Computed values

| Formula | Symmetry | Case | Theory | Remark | Theoretical electronic band gap [eV] |
|---|---|---|---|---|---|
| Ti<sub>2</sub>MoN<sub>3</sub> | P-3m1, No. 164 | fixed HfTi<sub>2</sub>N<sub>3</sub> cell | DFT-PBE | - | 0.00 |
| SnPbSeTe | Pmn21 | - | GW (G0W0 from PBE) | doubtful: the k-points may have missed a band edge, or a crossing of bands | 0.82 |